Simulation summary

Task: estimate the HSE06 result for the B_C–F_i center in 4H-SiC (4H polytype, charge -1, spin 1/2, on the quasi-cubic site of C, about Cs symmetry, nucleus: Si with 1 F at 1.88 Å, 3 C at 1.88 to 1.94 Å and 1 B at 2.03 Å, 2.03 Å from the atom with the most spin, mean of 2 alike) (remark: this charge is never the stable one; the isotropic part lacks core polarization).
Answer: isotropic ²⁹Si hyperfine coupling a -64.0 MHz and axial ²⁹Si hyperfine coupling b (A∥ = a + 2b) -12.7 MHz